Computed values

Compound & System & Functional & Remark & Binding energy relative to the free atom (positive = bound) [eV] \\
\hline
single Pd adatom on bare C54-TiSi2(001) & reactive adsorption included & DFT-PBEsol & the same calculation in r2SCAN+rVV10 missed its lab check; may include a change of the surface itself; it reacts with the surface, and a lower structure may well be missing; the thin slab distorts; the surface is metastable, as it has a lower form & 5.45 \\